## (10-11) grain boundary in ruthenium doped interstitially with carbon at position 1
r2SCAN meta-GGA results
segregation energy per point defect: -0.665 eV
E_GB: -0.237 J/m2
grain boundary excess volume: 0.464 angstrom
area-specific resistance: 0.668 fΩ m²

## oxygen on Ir(111), after 50 L of O2 at 280 K
kinetic Monte Carlo on BEEF-vdW (VASP) results
O adatom coverage: 0.53 ML

## O2 on O/Rh(111) (3/8 ML O*, adjacent to the pair)
the mean of r²SCAN and BEEF-vdW results
dissociation barrier of O2: 0.28 eV
dissociative ΔE_ads of O2: -2.04 eV
initial work function before O2 adsorbs: 6.17 eV

## In-doped a-Ti0.50Si0.50/Si contact (wide sample 4, dopant on Si site 22 in the film, next to 8 Ti + 2 Si)
a tunnelling model on HSE06+SOC results
log10(contact resistivity in ohm-cm²): -8.04

## a Σ11(113) grain boundary in Rh with N in hole 1, in a 2-fold cell
r²SCAN (VASP, on a learned potential's structure, cutoff ev: 450, mesh ang: 32, semicore: True) results
segregation energy per point defect: -0.41 eV

## O* on strained Ti(0001) (ε = +1%)
BEEF-vdW (VASP) results
E_ads(O) at 1/4 ML: -5.78 eV
work function shift at 1/4 ML coverage: -0.04 eV

## As hopping along Si⁰-Si³⁺-O at a Si(110)/SiO2 interface, model C (entry 40: Si-Si 2.34 Å, Si-O-Si 140°)
HSE06 (CP2K, on relaxed structures, spin orbit: False) results
migration barrier E_m: 1.46 eV

## oxygen adsorbed on +2%-strained Co(0001) with a subsurface Ni layer
RPA (GPAW, free layers: 2, k points: 12, layers: 4) results
E_ads(O) at 1/4 ML: -2.61 eV
differential O adsorption energy from 1/4 to 1/2 ML: -1.51 eV